First-principles data

## amorphous-phase GeSe, reaction Ge-Ge + CH3OH → Ge-OCH3 + H-Ge of one molecule with one Ge-Ge bond, at the TS, representative 2.47 Å Ge–Ge bond, attacked Ge with 2 Se + 2 Ge neighbours, leaving Ge with 2 Se + 2 Ge neighbours at 91°, 102°, 151° to the bond
r²SCAN+rVV10 results
remark: a learned potential made the glass
imaginary frequency ω_i of the unstable mode in an otherwise rigid glass: 692 cm^-1
distance between the attacked and leaving Ge atoms: 3.42 angstrom
separation between the Ge under attack and the incoming molecule's O: 1.90 angstrom
separation between the incoming molecule's O and the transferred H: 1.35 angstrom
internuclear distance r from the migrating H to the leaving-group Ge: 1.64 angstrom

## x = 1.5 composition of a-SiOₓ modeled by Si44O66, reaction Si-O + H2 → Si-H + H-O of one molecule with one Si-O bond, at one typical 1.6 Å bond of the attacked SiO4 unit, leaving O shared by 2 Si with a bond angle of 156°, transition-state values
r²SCAN+rVV10 results
remark: the glass is a bond-switching model; the attacked bond doesn't fully break; a higher saddle may lie on the way
imaginary frequency ω_i of the unstable mode in an otherwise rigid glass: 936 cm^-1
distance of the departing oxygen atom from the attacked silicon atom: 1.80 angstrom
internuclear distance r between the target silicon and the molecule's hydrogen atom that attacks it: 1.62 angstrom
r(attacking H···transferred H): 1.21 angstrom
internuclear distance r from the migrating H to the leaving-group O: 1.10 angstrom

## amorphous-phase Ta3N5, reaction Ta-N + NH3 → Ta-NH2 + H-N of one molecule with one Ta-N bond, at one 2.2 Å bond picked for a low transition state and for a low product, with the attacked Ta bonded to 6 N, and the leaving N to 3 Ta at angles of 94° and 172° to the bond, at the transition state
r²SCAN+rVV10 results
remark: a learned potential made the glass; other bonds change too; the attacked bond doesn't fully break
imaginary frequency ω_i of the unstable mode in an otherwise rigid glass: 551 cm^-1
distance of the departing nitrogen atom from the attacked tantalum atom: 2.39 angstrom
separation between the Ta under attack and the incoming molecule's N: 2.40 angstrom
separation between the incoming molecule's N and the transferred H: 1.18 angstrom
internuclear distance r from the migrating H to the leaving-group N: 1.40 angstrom